We ran DFT (LDA) on ordered ZnGa0.5Al1.5O4 in Cm, #8 and found that its formation enthalpy is -2.56 eV atom⁻¹.